First-principles data

Formula & Space group & Theory & Result \\
\hline
K2PdP2 & Cmcm, no. 63 & ensemble Monte Carlo (on r2SCAN's valleys corrected by HSE06) & longitudinal electron mobility (∥ E, Monte Carlo) 8 cm²/Vs; average electron energy at 100 kV/cm 0.041 eV; electron v_avg from x = 0 to 50 nm under an applied field of 100 kV/cm 0.08 10⁷ cm/s; electron v_d (100 kV/cm) 0.08 10⁷ cm/s \\
Cu2CdSnTe2Se2 & C2, no. 5 & r2SCAN+rVV10 & volume per atom 26.9 Å³/atom \\
BaHg2Tl2 & P4_2/mnm, no. 136 & r2SCAN+rVV10 & modulus of elasticity in shear 13 GPa; E-modulus 34 GPa \\
A15 Zr3Sn & Pm-3n, no. 223 & r2SCAN meta-GGA & modulus of elasticity in shear 48 GPa; E-modulus 126 GPa \\